DFT results

- clean Cu(100) surface, surface Cu atom (bonded to 8 Cu, and to Zn of the adsorbate; level with the adsorbate-free surface's top heavy atom; one of 4 alike) beside the adsorbed product of the step ZnEt2 → ZnEt* + Et*, 0.99 nm⁻² coverage: r2SCAN+rVV10 (remark: the product may have lower forms) shortest bond length Cu-Cu 2.49 Å, longest bond length Cu-Cu 2.52 Å, bond length Cu-Zn (to the adsorbate) 2.51 Å